Calculated properties

Ti2WAl5 in Pmmm | PBEsol | volume 15.4 Å³ per atom
Co2ZnPb in Immm | PBEsol | volume 13.7 Å³ per atom
CdSiBi2 in I-42d, uniaxial [100] strain of -1% | PET-OMat-S (machine-learned potential) | volume 35.1 Å³ per atom
NiZnAl4 in I4_1/amd | LDA | volume 15.6 Å³ per atom